Computed values

According to HISS, a pair made of carbon on the silicon site and a vacant oxygen site (CSi–VO) in alpha-quartz silicon dioxide [P3221] (overall spin moment 0 μB when the defect charge is -2, 1 μB when it is -3, metastable arrangement when it is -2) (remark: it has rearranged away from the named sites; an unsure charge correction; one vibration describes it poorly; such barriers missed their lab check, and real ones can be far lower) has a classical barrier for electron capture at charge state -2 (configuration-coordinate diagram) of 1.45 eV.
At the rev-vdW-DF2//r2SCAN+rVV10 level, SiMe3Cl adsorbed on Si(100)-(2×1), with one Br on each dimer atom (non-dissociative adsorption, θ = 0.85 nm⁻²) (remark: not checked against measurements) shows a ΔE_ads (negative means binding) of -0.31 eV.
At the HSE06-D3(BJ)//r2SCAN+rVV10 with a ωB97M-V cluster correction level, the etch step (*N)2SiF2 + HCl(g) → (*N)SiClF2 + *NH (HCl breaking the Si-N back bond; once the site has reacted with 1 HF) on β-phase Si3N4 (10-10) surface functionalized with NH2 at 4.5 groups/nm² and NH at 4.5 groups/nm² (in-plane cell area of 1.32 nm²) (remark: not checked against measurements) shows an energy of reaction (infinitely separated reactants to product) of -0.42 eV.
At the r2SCAN+rVV10 level, a Si atom (bonded to 2 N and 2 C, and to O of the surface) of intact adsorbed SiMe2(NMe2)2 on hydroxylated wurtzite ZnO(0001), with 5.6 bridging OH per nm² (coverage 0.92 per nm²) (remark: the slab has an unscreened polarization field; a bond of the surface opens) shows a shortest Si-N bond distance of 1.88 Å, a maximum bond distance r_max(Si–N) of 1.89 Å, a shortest Si-C bond distance of 1.92 Å, a maximum bond distance r_max(Si–C) of 1.95 Å, a Si–O bond length to the surface of 1.85 Å and a z coordinate relative to the highest non-hydrogen atom of the slab without adsorbate of 1.7 Å.
According to r2SCAN+rVV10, scandium-doped HfO2, antipolar orthorhombic phase (Pbca), 12.5% of cation sites doped, 3.12% of oxygen sites vacant as compensation (coherent with the (111) plane of the polar phase at +2% biaxial strain, in its own most stable orientation, one SQS supercell (Hf28Sc4O62)) (remark: not checked against measurements) has a short lattice constant of the pseudocubic cell of 5.072 Å, a pseudocubic lattice parameter bpc, with apc ≤ bpc ≤ cpc of 5.084 Å and a longest pseudocubic lattice parameter of 5.248 Å.
At the PBEsol ΔSCF on r2SCAN+rVV10 geometries level, a surface Mo atom (bonded to 10 Mo, and to 2 C and Mg of the adsorbate; 0.1 Å above the adsorbate-free surface's top heavy atom; one of 2 alike) beside intact adsorbed MgCp2 on clean Mo(110) (coverage 0.89 × 10¹⁴ cm⁻²) (remark: its lab check passed, but had no case like this; partly dissociated, with a bond stretched by over 18%) shows a BE(Mo 3d5/2) relative to the Fermi edge with single-line experimental calibration of 227.80 eV and a Mo 3d5/2 core-level shift with respect to the substrate line of -0.10 eV.
At the HISS level, an N vacancy near the interface of Si3N4 on the polar faces of Al0.25Ga0.75N (Al0.25Ga0.75N side of interface 1 (metal face (0001), against Si3N4), 3.9 Å deep, coordinated by 4 Ga) (remark: one site in one model; the same calculation in HSE06 missed its lab check) shows a Fermi level position above the Al0.25Ga0.75N VBM where the stable charge state changes between +3 and +1 of 1.06 eV, a Fermi level position above the Al0.25Ga0.75N VBM where the stable charge state changes between +1 and 0 of 3.55 eV and a Fermi level position above the Al0.25Ga0.75N VBM where the stable charge state changes between 0 and -1 of 3.84 eV.
At the RPBE//rev-vdW-DF2 level, chd adsorbed on Ru(0001) precovered with 1.3 cod per nm² (1.59 nm² cell, chd: 1,3-cyclohexadiene, cod: 1,5-cyclooctadiene) (remark: the same calculation in rev-vdW-DF2 missed its lab check on clean surfaces; an adsorbed state may be short-lived) shows a binding energy to the surface (negative if bound) of -0.26 eV.
At the r2SCAN+rVV10 level, SiMe3Cl adsorbed on TiN(111), with a full layer of F in the places of the next N (non-dissociative adsorption, θ = 1.08 nm⁻²) (remark: an idealized termination; at best metastable, as a reacted form is lower in r2SCAN+rVV10) shows an adsorption-induced deformation energy of the surface of 0.01 eV, an adsorbate preparation energy of 0.00 eV, an interaction energy between the deformed adsorbate and the deformed surface of -0.36 eV and a nonlocal vdW term of the adsorption energy of -0.30 eV.
According to r2SCAN, a pair made of carbon on the oxygen site and silicon on the zirconium site (CO–SiZr) in monoclinic zirconium oxide (most stable configuration of each charge state) (remark: not checked against measurements) has a defect relaxation volume in charge state -2 at EF = E_VBM of 12.5 Å3, a relaxation volume ΔV_rel of the -2 charge state, Fermi energy at the conduction band edge of 12.3 Å3, a strain derivative of the defect formation energy, dE_f/dε, for biaxial tension in the (001) plane, q = -2, EF at the VBM of -16 meV/% and a strain sensitivity of the charged-state formation energy at the VBM, q = -2, uniaxial tensile stress along [100], signed per unit tensile strain of -128 meV/%.
According to r2SCAN+rVV10 + harmonic transition-state theory on rescaled r2SCAN geometries and vibrations, chlorine interstitial migration in rhodium monosilicide (RhSi) [Pnma] (parallel to [010], the direction of highest diffusivity, in 1 bar HCl + 1 bar H2, treated as a dilute solid solution with no compound phases, at equilibrium Cl replaces one Si and pushes it off its site) (remark: not checked against measurements; the small cell strains the saddle, raising its energy; one hop wasn't confirmed by a DFT saddle, so a barrier may be higher) has a log10 P (permeability in atoms/m/s, T = 100 °C) of -78.5, a log10 P (permeability in atoms/m/s, T = 400 °C) of -35.8 and a log10 P (permeability in atoms/m/s, T = 800 °C) of -16.0.
According to optB88-vdW//rev-vdW-DF2, the reaction Ir(EtCp)(chd)* → Ir(chd)* + (EtCp)* on Ir(111) precovered with 5.6 CO per nm² (1.61 nm² cell, chd: 1,3-cyclohexadiene) (remark: the same calculation in rev-vdW-DF2 missed its lab check on clean surfaces' barriers; DFT didn't follow the whole path; the saddle is mainly another motion than the bond's breaking) has an activation energy (Ea) relative to the adsorbed reactant state of 0.75 eV.